Simulation summary

Crystal, System, Functional, Remark, Result
polar-oriented Al0.25Ga0.75N with Si3N4 overlayers, N atom (bonded to 3 Si at 1.68 to 1.82 Å; 2.8 Å from the defect's centre; 5.1 Å into the amorphous Si3N4 from the interface at the metal face (0001) of Al0.25Ga0.75N) at an N dangling bond (backed by two Si) (charge -1; 3.2 Å into the amorphous Si3N4 from the interface at the metal face (0001) of Al0.25Ga0.75N) in a stack, HSE06 ΔSCF, atoms' shifts narrowly missed their lab check; one small model of the interface; the defect has rebonded away from its first site, defect-induced shift in the N 1s binding energy of the same atom -0.31 eV
the aqueous cleavage of the Si-O bond of Si(NHSiH3)2(OH)-OSiH3 (a cluster model of silicon oxynitride) by HF with H3O⁺, "3 further explicit waters, etchant at 1 mol/L, its parts already together, associative path", LC-ωPBE-D3(BJ)/SMD//B3LYP-D4, this method missed its lab check; the change with temperature is unreliable, log10 of the per-bond transition state theory rate in s⁻¹ at 80 °C with 1 M preformed etchant complex 5.8
La on Hf's site in a stack of monoclinic HfO2(010) between Mo(110) electrodes with 5.6 more O per nm², "8.0 Å from the electrode's outer plane at interface 1, in the monoclinic HfO2, at a site bonded to 7 O, 9.4×10¹³ per cm²", LAK, one site in one model; not checked against measurements, "formation energy for an electron chemical potential equal to the electrode Fermi level, using double-hcp La and hcp Hf as elemental references 1.63 eV"
(010)-oriented monoclinic ZrO2 between two (001)-oriented TiN electrodes with O added at an areal density of 5.5 nm⁻², O atom (bonded to 2 Ti at 1.99 to 2.14 Å and 2 Zr at 2.17 to 2.23 Å; 1.8 Å into the monoclinic ZrO2(010) from the electrode's outer plane) in a stack, LAK ΔSCF on r²SCAN geometries, atoms' shifts narrowly missed their lab check; one small model of the interface; the oxide's binding energies are probably too high, "O 1s CEBE (zero at E_F, scale calibrated to one measured line) 530.16 eV"